Calculated properties

Ta on Zn's site in MgZnSe2 in P-4m2 (an ordered alloy) was studied in r²SCAN+rVV10, where its nearest-neighbor Ta-Se distance (charge state +1) equals 2.55 Å, its Ta off-site displacement, q = +1 equals 0.01 Å, its nearest-neighbor Ta-Se distance (charge state 0) equals 2.51 Å, its Ta off-site displacement, q = 0 equals 0.40 Å, its nearest-neighbor Ta-Se distance (charge state -1) equals 2.58 Å and its Ta off-site displacement, q = -1 equals 0.44 Å.